Simulation summary

Formula, Space group, Functional, Remark, Result
LiY2OsO6, P21/c, r²SCAN, -, magnitude of ms(Os) with SOC 1.30 μ_B
Mg5In4, I4/mmm, r²SCAN, -, enthalpy of formation -0.1 eV per atom
Zr3SnN2, P6_3/mmc, r²SCAN, -, atomic volume 15 Å³ per atom
ZrV6Sn6, P6/mmm, r²SCAN, "metallic, and in good metals electrons carry most of the heat", Pugh's ratio B/G 1.28; longitudinal wave speed cL 5.41 km/s; transverse sound velocity 3.34 km/s; average sound speed v_avg 3.69 km/s; Debye temperature (ΘD) 417 K; κ_min 0.97 W/m-K
ZrZnIn, Cmmm, r²SCAN, -, Zr-4d N(EF) per eV per Zr atom 0.86; Zn-3d N(EF) per eV per Zn atom 0.010; In-5s N(EF) per eV per In atom 0.016; In-5p N(EF) per eV per In atom 0.21
SrZnGa, C2/m, r²SCAN, -, reflection dip wavelength λ_dip 440 nm; reflectivity at the dip 50 %
Pt2Sn5, R-3m, r²SCAN, -, DOS at EF 0.36 per eV per atom
La2IrIn, P4/mmm, r²SCAN, -, plasma energy 4.24 eV; Fermi velocity vF (rms) 5.30 ×10⁵ m/s; interconnect figure of merit ρλ 15.7 ×10⁻¹⁶ Ω m²; minimum plasma frequency 3.15 eV; maximum plasma energy ħω_p 4.69 eV; ρλ along the most favorable axis 12.8 ×10⁻¹⁶ Ω m²
Sc2IrGe, P2_1/m, r²SCAN, -, stiffness matrix element C46 0.1 GPa
Ba4Sr5Zn2, P2/m, r²SCAN, -, logarithmic volume derivative of the magnetic moment 0.21; K 11.5 GPa
Tl4WF7, C2/m, HSE, -, size of the largest magnetic moment inside any tungsten atomic sphere 1.48 μ_B
NaTiP2O7, P21/c, r2SCAN+U, -, stiffness matrix element C11 90.1 GPa; stiffness matrix element C12 36.7 GPa; stiffness matrix element C13 46.8 GPa; stiffness matrix element C22 122 GPa; stiffness matrix element C23 46.8 GPa; stiffness matrix element C33 140 GPa
CsRb2PdF5, P4/mbm, r2SCAN shifted to the HSE06 gap, -, refractive index n (λ → ∞) 1.54; clamped-ion dielectric permittivity ε(∞) 2.38; 589 nm refractive index 1.55; static electronic birefringence 0.018; double refraction for 589 nm light 0.020; Abbe number Vd 61
GdHoCu2O4, P-3m1, r²SCAN, -, shortest Cu–O distance 1.81 Å; shortest Ho–O distance 2.28 Å; shortest Gd–O distance 2.31 Å
LaZn2Al2, I4/mmm, r²SCAN, -, plasma energy 5.08 eV; Fermi velocity vF (rms) 8.36 ×10⁵ m/s; interconnect figure of merit ρλ 16.5 ×10⁻¹⁶ Ω m²; minimum plasma frequency 4.87 eV; maximum plasma energy ħω_p 5.18 eV; ρλ along the most favorable axis 16.2 ×10⁻¹⁶ Ω m²
Y2Ni3IrAs4, P-4m2, r²SCAN, -, atomic volume 16 Å³ per atom